DD-PBE0 on HSE06 geometries gives the Zn_Ga-V_P complex in 3C-GaP (charge +1, spin 1/2, about C3v symmetry, nucleus: P with 4 Ga at 2.32 to 2.39 Å, 2.32 Å from the atom with the most spin, mean of 6 alike) (remark: this charge is never the stable one; the isotropic part lacks core polarization) an isotropic ³¹P hyperfine coupling a of 4.18 MHz and an axial ³¹P hyperfine coupling b (A∥ = a + 2b) of 3.70 MHz.
HSE06 gives the P_In defect in zinc-blende InP (charge +1, spin 1/2, about C3v symmetry, nucleus: P with 1 P at 2.28 Å and 3 In at 2.62 to 2.66 Å, 3.98 Å from the atom with the most spin, mean of 3 alike) (remark: its structure isn't quite that of the measured centre; the isotropic part lacks core polarization) an isotropic ³¹P hyperfine coupling a of 84.7 MHz and an axial ³¹P hyperfine coupling b (A∥ = a + 2b) of 19.5 MHz.